crystal	symmetry	case	functional	remark	magnetic moment per atom [Bohr magnetons per atom]	lab value
cobalt metal	Fm-3m, #225	-	LDA (VWN)	-	1.62	saturation moment per atom = 1.7 μB (fcc, approximate value)
Rh<sub>2</sub>FeCuF<sub>12</sub>	P-1, #2	-	AM05	-	0.44	-
ReFe<sub>6</sub>Ba<sub>4</sub>O<sub>16</sub>	C2, #5	-	PBE+U	-	0.04	-
VCdBaO<sub>4</sub>	I4mm, #107	-	r2SCAN	-	0.14	-
Al<sub>3</sub>CuCo<sub>2</sub>	C2/m, #12	-2.4% biaxial strain in the (001) plane	PBEsol	-	0.16	-
lead ferrotantalate	P4/mmm, #123	+1.6% biaxial strain in the (001) plane	PBEsol	not the ground state	0.35	-
V<sub>2</sub>Hf<sub>3</sub>CN<sub>4</sub>	R3m, #160	-	AM05	-	0.03	-
MoWCrC<sub>2</sub>	R3m, #160	on the lattice of TiWMoC2	PBE	-	0.13	-
PtVS<sub>4</sub>	P2/m, #10	at 1 GPa	HSE06	-	0.18	-
Mn2SSe	P3m1	-	BLYP	not the ground state	2.50	-
TiPSe<sub>3</sub>	-	free-standing 2D crystal, on the lattice of TiPS3	LDA	doubtful	0.09	-
Ni<sub>5</sub>Lu	P6/mmm, #191	+2.25% shear strain between [0001] and [11-20]	PBE	-	0.26	-
FeNbP	Pnma, #62	-	PBE	-	0.00	-
W<sub>2</sub>CrNaO<sub>8</sub>	P2/c, #13	-	PBE+U	-	0.00	-
AlNiCoRu	F-43m, #216	-	PW91	-	0.51	-
NiRbBO<sub>3</sub>	P2<sub>1</sub>2<sub>1</sub>2<sub>1</sub>, #19	-	PBE+U	-	0.00	-
CoMnB<sub>8</sub>	P2/m, #10	+3% biaxial strain in the (001) plane, other dimensions held	PBE	-	0.12	-
PdCrO2	C2/m	-3% uniaxial strain along [010]	revPBE	-	0.00	-
vanadium(IV) sulfide	-	free-standing 2D crystal	LDA	-	0.06	-
CoSc<sub>3</sub>GeSi	Pnma, #62	-	PBE	-	0.00	-
HfVO4	I-4m2	started as I-4m2	r2SCAN+rVV10	-	0.17	-
AgCo	R-3m, #166	at 12 GPa	PBE	-	0.83	-
NiFe<sub>4</sub>	Fmmm, #69	-2% biaxial strain in the (001) plane	LDA	-	2.00	unstrained Fe0.8Ni0.2 (alloy): saturation moment per atom = 2.22 μB
Ni<sub>5</sub>PdFeMn	P4/mmm, #123	-2.25% biaxial strain in the (001) plane	LDA	-	1.12	-